DFT results

ordered In0.125Ga0.75Al0.125N (space group P-4m2, No. 115), neutral Ga-site vacancy (V_Ga) (site 2 of 2), 32-site supercell, all Δμ = 0 relative to the elemental phases; DFT-PBEsol; ΔEf 7.40 eV
Sr2Ir3PtGa4 (space group P-4m2, No. 115), neutral Pt antisite on the Ga site (Pt_Ga) (site 1 of 3), 30-site supercell, all Δμ = 0 relative to the elemental phases; hybrid DFT (HSE06) (remark: doubtful: it includes the strain energy of another functional's geometry); ΔEf 1.13 eV
ZrMoN2 (space group P31m, No. 157), neutral Zr antisite on the Mo site (Zr_Mo) (6-fold site), 36-site supercell, all Δμ = 0 relative to the elemental phases; r2SCAN+rVV10; ΔEf -2.62 eV
MnCl2Br2 (space group P-1), neutral H interstitial, 30-atom cell, from the pure elements; PET-OMat-S (machine-learned potential) (remark: doubtful: it includes the strain energy of another functional's geometry); ΔEf -0.29 eV
Hf3Co4Si4 (space group Immm), neutral Co-on-Si antisite (6-fold site), 33-atom cell, from the pure elements; DFT (r2SCAN); ΔEf 3.07 eV
K5AuO2Te (space group P4/mmm), neutral Te vacancy, 36-atom cell, from the pure elements; r2SCAN+D3(BJ); ΔEf 4.48 eV
Ni2Zr3Ge4 (space group C2/m, No. 12), neutral Zr-site vacancy (V_Zr) (8-fold site), 27-site supercell, all Δμ = 0 relative to the elemental phases; DFT-PBEsol; ΔEf 2.62 eV
VZn3Ga3 (space group R-3m, No. 166), neutral interstitial vanadium, 28-site supercell, all Δμ = 0 relative to the elemental phases; hybrid DFT (HSE06) (remark: doubtful: it includes the strain energy of another functional's geometry); ΔEf 0.13 eV
TaNb4Cu4Si4 (space group I4/m, No. 87), neutral Cu-site vacancy (V_Cu), 26-site supercell, all Δμ = 0 relative to the elemental phases; DFT-PBEsol; ΔEf 1.37 eV
Ag5Pb2O6 (space group P-31m), neutral B interstitial, 26-atom cell, from the pure elements; MACE-MPA-0 (machine-learned potential); ΔEf -3.27 eV
IrAlF6 (space group R-3, No. 148), neutral Al-site vacancy (V_Al), 32-site supercell, all Δμ = 0 relative to the elemental phases; DFT-PBEsol; ΔEf 9.26 eV
In5GaNAs5 (space group P1), neutral As vacancy (site 4 of 5), 24-atom cell, from the pure elements; r2SCAN+rVV10; ΔEf 2.43 eV
ordered Cd0.25Zn0.75S0.75Se0.25 (space group P3m1, No. 156), neutral Zn antisite on the Cd site (Zn_Cd) (next to 4 S), 48-site supercell, all Δμ = 0 relative to the elemental phases; r2SCAN+D3(BJ) (remark: doubtful: it includes the strain energy of another functional's geometry); ΔEf -0.43 eV
ordered In0.5Ga0.5S0.375Se0.625 (space group P3m1, No. 156), neutral S antisite on the Se site (S_Se) (site 1 of 5), 48-site supercell, all Δμ = 0 relative to the elemental phases; r2SCAN+rVV10 (remark: doubtful: it includes the strain energy of another functional's geometry); ΔEf -0.31 eV
Ba6Ag5Ga (space group C2/m, No. 12), neutral Ba-site vacancy (V_Ba) (14-fold site), 24-site supercell, all Δμ = 0 relative to the elemental phases; DFT-PBEsol (remark: doubtful: the cell, or its vacuum, may be too small for this result); ΔEf 0.89 eV
MgRh2PdB (space group P4/mmm), neutral Mg-on-Rh antisite, 30-atom cell, from the pure elements; r2SCAN+SOC (remark: doubtful: it includes the strain energy of another functional's geometry); ΔEf -0.51 eV